First-principles data

Within r2SCAN, CsBiS2 (space group R3m, rhombohedral) is found to have a lowest optical-branch frequency at the BZ center (negative for an imaginary mode) of 36.63 1/cm.
UIrGa5 (space group P4/mmm, tetragonal) (+1% uniaxial deformation along [100]) was studied in r2SCAN, where its lowest optical-branch frequency at the BZ center (negative for an imaginary mode) equals 98.60 1/cm.
Within MACE-MPA-0 (machine-learned potential), Au4Ag4Sn (space group I4/mmm) is found to have a lowest optical-branch frequency at the BZ center (negative for an imaginary mode) of 42.55 1/cm.
Within PBEsol, YCoIn (space group C2/m, monoclinic) is found to have a lowest optical-branch frequency at the BZ center (negative for an imaginary mode) of 79.40 1/cm.
Within SevenNet-l3i5 (machine-learned potential), ordered MnHgS1.5Te0.5 (space group Pmmm, orthorhombic) (remark: not the ground state) is found to have a lowest optical-branch frequency at the BZ center (negative for an imaginary mode) of -131.4 1/cm.
Cu3BiTe4 (space group P-43m, cubic) was studied in MACE-MPA-0 (machine-learned potential), where its lowest optical-branch frequency at the BZ center (negative for an imaginary mode) equals 35.81 1/cm.
PbMg7S6Se2 (space group P3m1) was studied in PBEsol, where its lowest optical-branch frequency at the BZ center (negative for an imaginary mode) equals -28.62 1/cm.
ordered RbCuS0.5Te0.5 (space group Amm2, orthorhombic) was studied in PET-MAD-S 1.6 (machine-learned potential), where its lowest optical-branch frequency at the BZ center (negative for an imaginary mode) equals 20.90 1/cm.
Ti4MoPt3 (space group P4/mmm, tetragonal) was studied in EAM (force field) (remark: doubtful: it relaxed to a cell whose proportions differ from the given one's by over 8%), where its lowest optical-branch frequency at the BZ center (negative for an imaginary mode) equals 64.00 1/cm.
Ti3ZrNb2GeSi2 (space group Amm2, orthorhombic) was studied in PET-MAD-S 1.6 (machine-learned potential), where its lowest optical-branch frequency at the BZ center (negative for an imaginary mode) equals 135.6 1/cm.
Li2HgSiSe4 (space group I-42m, tetragonal) was studied in WC, where its lowest optical-branch frequency at the BZ center (negative for an imaginary mode) equals 31.37 1/cm.
C18H12N6NiS4 (space group P-1) (at 1 GPa) was studied in SevenNet-l3i5+D3(BJ) (machine-learned potential), where its lowest optical-branch frequency at the BZ center (negative for an imaginary mode) equals 48.05 1/cm.
V7Co (space group I4/mmm, tetragonal) was studied in MACE-MPA-0 (machine-learned potential), where its lowest optical-branch frequency at the BZ center (negative for an imaginary mode) equals 140.6 1/cm.
Within PBEsol, Be3HgS4 (space group P-43m) is found to have a lowest optical-branch frequency at the BZ center (negative for an imaginary mode) of 86.22 1/cm.
Within EAM (force field), Fe4Pt3Pd2 (space group C2/m) is found to have a lowest optical-branch frequency at the BZ center (negative for an imaginary mode) of 66.62 1/cm.
TiTaNiGa5 (space group P4/mmm, tetragonal) was studied in PBEsol, where its lowest optical-branch frequency at the BZ center (negative for an imaginary mode) equals 57.91 1/cm.
Within PBEsol, La2PtNi3 (space group R-3m, rhombohedral) is found to have a lowest optical-branch frequency at the BZ center (negative for an imaginary mode) of 78.93 1/cm.
Mn2Pd2Ni3 (space group C2/m) was studied in PET-OMat-S (machine-learned potential), where its lowest optical-branch frequency at the BZ center (negative for an imaginary mode) equals 112.2 1/cm.
Within PBEsol, ZnSn2Se3 (space group I4/mmm, tetragonal) is found to have a lowest optical-branch frequency at the BZ center (negative for an imaginary mode) of -97.11 1/cm, a R(589 nm) of 57.92 %, a real part of the complex refractive index at 589 nm of 4.718, an extinction coefficient at 589 nm of 3.486, a real part of the complex refractive index at 193 nm of 1.362 and an extinction coefficient at 193 nm of 1.936.
Sc2Zn5Pb (space group Amm2) was studied in MACE-MPA-0 (machine-learned potential) (remark: doubtful: it relaxed to a cell whose proportions differ from the given one's by over 8%), where its lowest optical-branch frequency at the BZ center (negative for an imaginary mode) equals 57.65 1/cm.
MnCr2PbSe6 (space group R3, rhombohedral) was studied in MACE-MPA-0 (machine-learned potential), where its lowest optical-branch frequency at the BZ center (negative for an imaginary mode) equals 52.44 1/cm.
Within r²SCAN+D3(BJ), C3H5N3O8 (space group Cmc21) (at 4 GPa) is found to have a lowest optical-branch frequency at the BZ center (negative for an imaginary mode) of 38.37 1/cm.
Within SevenNet-0 (machine-learned potential), Cu2SO3 (space group P2_1/c, monoclinic) is found to have a lowest optical-branch frequency at the BZ center (negative for an imaginary mode) of 49.77 1/cm.
Within r2SCAN, TiBi2AlO6 (space group R3, rhombohedral) is found to have a lowest optical-branch frequency at the BZ center (negative for an imaginary mode) of 73.12 1/cm.
Within SevenNet-0 (machine-learned potential), Zr6O2N (space group P-31m) is found to have a lowest optical-branch frequency at the BZ center (negative for an imaginary mode) of 112.6 1/cm.
Within PET-MAD-S 1.6 (machine-learned potential), ZrSnS2Se2 (space group Cm, monoclinic) is found to have a lowest optical-branch frequency at the BZ center (negative for an imaginary mode) of 42.27 1/cm.
Na2ZrSeO6 (space group R-3, rhombohedral) was studied in PBEsol, where its lowest optical-branch frequency at the BZ center (negative for an imaginary mode) equals 71.94 1/cm, its ⟨ε∞⟩ equals 4.543 and its directionally averaged long-wavelength refractive index equals 2.131.
cubic ScF3 (-1% uniaxial deformation along [110]) was studied in PBEsol, where its lowest optical-branch frequency at the BZ center (negative for an imaginary mode) equals 119.2 1/cm, its ⟨ε∞⟩ equals 2.255 and its directionally averaged long-wavelength refractive index equals 1.502. When unstrained ScF3 (Pm-3m) is measured, the refractive index is 1.401 (at 589 nm, only one index listed).
Within MACE-MPA-0 (machine-learned potential), Cs2NaIrO6 (space group Fm-3m, cubic) is found to have a lowest optical-branch frequency at the BZ center (negative for an imaginary mode) of 76.32 1/cm.
Within CHGNet 0.3.0 (machine-learned potential), TlNiScF6 (space group P312, trigonal) is found to have a lowest optical-branch frequency at the BZ center (negative for an imaginary mode) of 30.85 1/cm.
MnFe5Ga6 (space group Immm) was studied in PET-OMat-S (machine-learned potential) (remark: not the ground state), where its lowest optical-branch frequency at the BZ center (negative for an imaginary mode) equals 92.37 1/cm.
Within PET-OMat-S (machine-learned potential), In6NSb5 (space group Pmmm, orthorhombic) is found to have a lowest optical-branch frequency at the BZ center (negative for an imaginary mode) of -214.3 1/cm.